Calculated properties

- CaYNiF$_7$ (No. 4): r²SCAN+U volumetric mass density 4.27 g/cm³, signed distance to the hull of all other phases (positive above) 45 meV/atom
- CoBrF (No. 31): HSE calculated bandgap 3.15 eV
- TaMn$_2$Fe$_6$ (No. 44), (110) slab: r²SCAN γ$_{surf}$ 2.42 J/m²
- Pt2Au2IrO5 (Pmn21): r²SCAN cell volume per atom 12.6 Å³/atom